Simulation summary

[linear response in PBEsol] scandium zirconium nitride ScZrN (R3m): λep = 0.28
[linear response in r2SCAN] LiAg₂Al intermetallic (Fm3̄m): λep = 0.30
[linear response in PBEsol] LuPdCd intermetallic (P6̄2m): λep = 0.52
[linear response in PBEsol] ZrMo₃Tc₄ intermetallic (Im3̄m): λep = 0.91
[linear response in PBEsol] calcium zinc silicide CaZnSi₂ (Cmcm): λep = 0.60
[linear response in r2SCAN] NbZnAl2 (I4/mmm): λep = 0.16
[linear response in PBEsol] TiSb₂ (titanium diantimonide) (I4/mcm): λep = 0.10
[linear response in PBEsol] La5Mg (R32): λep = 1.16